Crystal	Space group	Method	Cell volume per atom [Å3/atom]
GaAlNP	No. 156	SCAN+rVV10	15.4
LuZrTaO<sub>6</sub>	No. 102	r2SCAN+rVV10	12.7